Task: estimate the HISS result for low-density amorphous InGaZnO4 (5.24 g/cm³) with one O atom replaced by Cl (at an O position whose bonds measured 1.99 and 2.00 Å to Zn and 2.05 and 2.16 Å to In before the defect was created) (remark: a learned potential made the glass; not checked against measurements; one site in one model; includes a lasting rearrangement of the glass).
Answer: reaction energy ΔE for V_O (charge 0) + ½Cl2 → filled site (charge +1) with EF at the conduction band minimum (negative if favourable) -1.87 eV and reaction energy ΔE for V_O (charge +2) + ½Cl2 → filled site (charge +1) with EF at the conduction band minimum (negative if favourable) -3.20 eV